Simulation summary

non-crystalline Ge–Te–Se (33 at.% Ge, 16 at.% Te and 51 at.% Se) was studied in r²SCAN with HSE06's shift (remark: a learned potential made the glass; this method failed a lab check: Tauc gap, between like materials), where its calculated Tauc gap equals 1.12 eV.
Within r²SCAN with HSE06's shift, non-crystalline SiBaTiBOx (Si:Ba:Ti:B = 75:10:9:6) (remark: a learned potential made the glass) is found to have a calculated Tauc gap of 4.80 eV and a refractive index at 633 nm of 1.539.
amorphous As34In6Se60 was studied in r²SCAN with HSE06's shift (remark: a learned potential made the glass; this method failed a lab check: Tauc gap, between like materials), where its calculated Tauc gap equals 1.52 eV.
non-crystalline BSiAlOx (B:Si:Al = 66:19:15) was studied in r²SCAN with HSE06's shift (remark: a learned potential made the glass), where its calculated Tauc gap equals 7.56 eV and its refractive index at 633 nm equals 1.477.
Within r²SCAN with HSE06's shift, non-crystalline Ge–As–S (31 at.% Ge, 37 at.% As and 32 at.% S) (remark: a learned potential made the glass; this method failed a lab check: Tauc gap, between like materials) is found to have a calculated Tauc gap of 1.02 eV.
Within r²SCAN with HSE06's shift, amorphous Si80Ge20 oxide (remark: a learned potential made the glass) is found to have a calculated Tauc gap of 6.25 eV and a refractive index at 633 nm of 1.495.
Within r²SCAN with HSE06's shift, non-crystalline aluminum scandium oxide (Al0.71Sc0.29O1.5) (remark: a learned potential made the glass) is found to have a calculated Tauc gap of 5.88 eV and a refractive index at 633 nm of 1.801.
Within r²SCAN with HSE06's shift, non-crystalline Si-B-O-N (cation ratio Si:B = 57:43, N/(N+O) = 0.34) (remark: a learned potential made the glass) is found to have a calculated Tauc gap of 5.18 eV and a refractive index at 633 nm of 1.641.
non-crystalline zirconium aluminum oxide (Al/(Zr+Al) = 0.2) was studied in r²SCAN with HSE06's shift (remark: a learned potential made the glass), where its calculated Tauc gap equals 5.18 eV and its refractive index at 633 nm equals 2.118.
non-crystalline aluminum magnesium oxide (Mg/(Al+Mg) = 0.09) was studied in r²SCAN with HSE06's shift (remark: a learned potential made the glass), where its calculated Tauc gap equals 5.31 eV and its refractive index at 633 nm equals 1.675.
Within r²SCAN with HSE06's shift, non-crystalline Si-B-O-N (cation ratio Si:B = 95:5, N/(N+O) = 0.54) (remark: a learned potential made the glass) is found to have a calculated Tauc gap of 4.90 eV and a refractive index at 633 nm of 1.806.
non-crystalline SnInSiWOx (Sn:In:Si:W = 64:17:10:9) was studied in r²SCAN with HSE06's shift (remark: a learned potential made the glass), where its calculated Tauc gap equals 3.06 eV and its refractive index at 633 nm equals 2.025.